Computed values

PET-MAD-S 1.6 (machine-learned potential) predicts that AlB2P2Sb (space group P3m1) has a volume per atom of 16.6 Å³ per atom. HSE gives triclinic BeCu2GeTe3Se (space group P1) a volume per atom of 24.3 Å³ per atom. r²SCAN predicts that AgCuCdGeS4 (space group I-4) has a volume per atom of 21.3 Å³ per atom. PET-OMat-S (machine-learned potential) predicts that rhombohedral PdPt2Sb2 (space group R-3m) (+1% uniaxial strain along [1-100]) has a volume per atom of 20.5 Å³ per atom. HSE gives orthorhombic MgCd2Se3 (space group Cmc21) (+2% biaxial strain in the (001) plane) a volume per atom of 28.7 Å³ per atom. rev-vdW-DF2 predicts that rhombohedral zinc silicon nitride (space group R3m) (-0.5% biaxial strain in the (10-10) plane) has a volume per atom of 10.6 Å³ per atom. r²SCAN+D3(BJ) gives CdI2-type hafnium disulfide a volume per atom of 22.2 Å³ per atom. r²SCAN predicts that orthorhombic Hf3TiC2N2 (space group Pmm2) has a volume per atom of 11.6 Å³ per atom. HISS predicts that monoclinic ScZrIr2 (space group C2/m) has a volume per atom of 17.0 Å³ per atom. r²SCAN gives tetragonal K2Ba2AsP (space group P-4m2) a volume per atom of 38.4 Å³ per atom. PET-OMat-S+D3(BJ) (machine-learned potential) predicts that trigonal RbLiSnCl6 (space group P312) (+0.8% biaxial strain in the (0001) plane) has a volume per atom of 29.5 Å³ per atom. r²SCAN predicts that trigonal ordered In0.75Ga0.25N (space group P3m1) has a volume per atom of 14.5 Å³ per atom.